r²SCAN+SOC predicts that Mn4FeGe3 (No. 162) has an orbital moments (spins along c, Fe) of 0.071 μB and an orbital moments (spins along [1 −1 0], Fe) of 0.048 μB.
HSE06+SOC predicts that Ca4BiSbS (No. 107) has a undoped Seebeck coefficient (600 K) of 15 μV/K and a undoped Seebeck coefficient (900 K) of 3 μV/K.